Computed values

## trigonal Ca₃SrTa₂O₉ [P-3m1]
DFT-PBEsol results
volume: 15 Å³ per atom

## monoclinic In₂Al₄AsPSb₄ [Cm]
DFT-r2SCAN results
lattice constant a: 22.58 Å
lattice constant b: 4.310 Å
lattice constant c: 7.465 Å
density: 4.507 g/cm³
mean distance to the nearest neighbour: 2.608 Å
β of the conventional cell: 109.3 °

## Fe4PtPdNi2 [Cmmm], at 5 GPa
DFT-PBEsol results
lattice constant a: 5.159 Å
lattice constant b: 10.23 Å
lattice constant c: 3.583 Å
density: 11.28 g/cm³
mean distance to the nearest neighbour: 2.459 Å
shortest distance from Pt to its first shell of neighbours: 2.559 Å

## tetragonal Ba₂AlO₃Br [P4/nmm]
MACE-MPA-0 (machine-learned potential) results
elastic constant C44: 6.05 GPa
Poisson's ratio (Hill average): 0.220
longitudinal speed of sound in a polycrystal: 3.185 km/s
transverse speed of sound in a polycrystal: 1.910 km/s
elastic Debye temperature: 231.5 K

## cubic MgTaRuAu [F-43m], lattice parameters set to MgTaRuIr values
DFT-PBEsol results
density of states within about 0.2 eV of the Fermi level: 0.752 states/eV per atom
mean Fermi velocity: 3.843 10⁵ m/s
elastic constant C11: 231.2 GPa
elastic constant C12: 265.1 GPa
elastic constant C44: 95.23 GPa

## CdMg4Se3Te2 [Cm]
AM05 results
mean electron effective mass: 0.17 electron masses

## orthorhombic Mg₂CrAsO₆ [Cmcm]
PBE+U results
formation energy: -2.3 eV per atom

## trigonal MgCu₅S₃Te₃ [P3m1]
optB88-vdW results
density of states within about 0.4 eV of the Fermi level: 0.701 states/eV per atom

## tetragonal Ni₄IrPdGe₂ [P-4m2]
SevenNet-l3i5 (machine-learned potential) results
elastic constant C44: 51.91 GPa
Poisson's ratio (Hill average): 0.412
longitudinal speed of sound in a polycrystal: 4.505 km/s
transverse speed of sound in a polycrystal: 1.743 km/s
elastic Debye temperature: 251.1 K

## rhombohedral CS₂ [R-3c], at 1 gigapascals
HSE06+D3 results
computed band gap: 3.8 eV

## monoclinic ordered BaSi₀.₂₅Ge₀.₇₅ [Cm]
DFT-PBEsol results
volume: 31 Å³ per atom

## orthorhombic YPd₂Zn [Pmma]
LAK results
density of states within about 0.2 eV of the Fermi level: 0.460 states/eV per atom

## AgTeO3 [P21/m]
DFT-HSE06 results
computed band gap: 2.5 eV

## rhombohedral MgLu₂SiO₆ [R-3]
MACE-MPA-0 (machine-learned potential) results
volume: 10 Å³ per atom

## trigonal Lu₂AsTe [P-3m1]
DFT-HSE06 results
remark: doubtful: it includes the strain energy of another functional's geometry
formation energy: -1.5 eV per atom

## cubic Sr₂HgGe [Pm-3m]
PET-OMAD-S (machine-learned potential) results
transverse speed of sound in a polycrystal: 1.810 km/s
elastic Debye temperature: 195.4 K

## trigonal TiVS₂Se₂ [P-3m1], lattice parameters set to HfVS₂Se₂ values
rVV10 results
mean distance to the nearest neighbour: 2.521 Å
mean distance from the Ti site to its 6 nearest neighbours: 2.482 Å

## cubic MnPtCoAl [F-43m]
DFT-HSE06 results
volume: 14 Å³ per atom

## WTi2S2Se2Te2 [P3m1]
rVV10 results
formation energy: -0.7 eV per atom

## hexagonal Hf₆CrSn₂ [P-62m]
DFT (LDA) results
density of states within about 0.2 eV of the Fermi level: 0.856 states/eV per atom

## monoclinic ScOCl [C2/m]
DD-r2SCANH results
computed band gap: 7.0 eV

## orthorhombic ordered Sn₀.₂Si₀.₈ [Imm2]
sX-LDA results
computed smallest direct gap: 0.288 eV

## tetragonal Pb₄V₃O₁₀ [I4/mmm]
DFT-PBEsol results
density of states within about 0.4 eV of the Fermi level: 0.340 states/eV per atom
spin polarisation near the Fermi level: 21.80 %
largest spin moment on one atom: 0.439 μB

## Tl-2212 (Ba₂CaCu₂Tl₂O₈), +1.6% [100] uniaxial strain
DFT-r2SCAN results
lattice constant c: 29.88 Å
density: 7.277 g/cm³
mean distance to the nearest neighbour: 2.106 Å
shortest distance from Cu to its first shell of neighbours: 1.913 Å
longest distance from Cu to its first shell of neighbours: 1.954 Å
mean transverse strain: -0.470 %
expt.: unstrained Ba2CaCu2Tl2O8 (I4/mmm): density 7.46 g/cm³; unstrained Ba2CaCu2Tl2O8 (Tl-2212, tetragonal I4/mmm): a = 3.856, c = 29.34 Å (single crystal, X-ray diffraction)

## tetragonal FePd₄Ni₄ [I4/mmm], -3% biaxial strain parallel to (110)
BEEF-vdW results
density of states within about 0.2 eV of the Fermi level: 1.034 states/eV per atom
spin polarisation near the Fermi level: -70.72 %
largest spin moment on one atom: 3.121 μB

## tetragonal Ru₂CuAl [P4/mmm]
DFT-PBEsol results
remark: doubtful
mean Fermi velocity: 3.878 10⁵ m/s

## tetragonal InGa₂ [I4/mmm]
DFT-PBEsol results
elastic constant C11: 56.97 GPa
elastic constant C12: 55.95 GPa
elastic constant C13: 52.15 GPa
elastic constant C33: 51.06 GPa
elastic constant C44: 8.76 GPa

## monoclinic CoCl₃ [C2/m]
r2SCAN+rVV10 results
density: 3.463 g/cm³
mean distance to the nearest neighbour: 2.236 Å
lattice constant a: 5.714 Å
lattice constant b: 9.894 Å
lattice constant c: 5.891 Å
β of the conventional cell: 107.8 °

## IrCo3 [Imm2], +0.8% biaxial strain in the (001) plane
DFT-PBEsol results
lattice constant a: 2.593 Å
lattice constant b: 8.204 Å
lattice constant c: 4.362 Å
density: 13.21 g/cm³
mean distance to the nearest neighbour: 2.513 Å
shortest distance from Co to its first shell of neighbours: 2.510 Å

## Ge3P4 [P-43m]
DFT-PBEsol results
formation energy: 0.0 eV per atom

## TaNb7 [I4/mmm]
DFT-PBEsol results
lowest optical phonon at the zone centre (negative if imaginary): 100.1 cm⁻¹

## CsCl-type CsBr [Pm-3m], -1.6% biaxial strain parallel to (110)
vdW-DF2 results
volume: 42 Å³ per atom